Calculated properties

H/Si(100)-(2×1) (1 H per dimer atom) vs a-SiO$_2$ (OH density 4.1 nm⁻²), initial uptake of tricarbonyl(trimethylenemethane)ruthenium with no inhibitor, under 10 Pa of precursor by transition-state theory on optB88-vdW//r2SCAN+rVV10 (no better than guessing on published processes) (remark: r2SCAN+rVV10 missed its lab check on sticking probabilities; first steps on ideal surfaces, not a film's selectivity; one patch of a glass that a learned potential made; the limits are for a further step that takes 1 s or no time; the reference surface relaxed to a lower form; the slab has a lower form; this approach missed its lab check on selectivity; uptake on H-terminated Si is rough) => lower-limit uptake-rate ratio of hydrogen-passivated silicon to SiO$_2$ at 250 °C (log10 scale) -9.2, lower-limit uptake-rate ratio of hydrogen-passivated silicon to SiO$_2$ at 350 °C (log10 scale) -7.7, upper bound of log₁₀ of the uptake rate on hydrogen-terminated silicon relative to SiO$_2$ at 250 °C -7.0, upper bound of log₁₀ of the uptake rate on hydrogen-terminated silicon relative to SiO$_2$ at 350 °C -3.8